Simulation summary

Within r2SCAN, cubic Fe2Al3Si (Fd-3m) is found to have a mass density of 4.76 g/cm3, an energy relative to competing phases of 9 meV atom⁻¹, a cohesive energy (E_coh) of 4.39 eV atom⁻¹ and a density of states at the Fermi level of 0.31 per eV per atom.
Within r²SCAN+rVV10, trigonal Cu2Ge2Te3 (P3_1) is found to have a mass density of 6.01 g/cm3, an energy relative to competing phases of 23 meV atom⁻¹, a cohesive energy (E_coh) of 3.49 eV atom⁻¹ and a density of states at the Fermi level of 0.06 per eV per atom.